Calculated properties

With PBEsol on HSE06 geometries, we obtain for a defect pair of the O vacancy and an interstitial H atom (V_O–Hᵢ) in monoclinic zirconia (charge -2, spin 1/2, on the O site with 4 Zr at a mean 2.21 Å, about C1 symmetry, nucleus: Zr with 6 O at 2.11 to 2.29 Å, with the most spin) (remark: hardly checked against measurements for such a metal; the orbital term is left out, and may be large; the isotropic part lacks core polarization) a ⁹¹Zr dipolar hyperfine term T (A∥ = a_iso + 2T) of 6.78 MHz.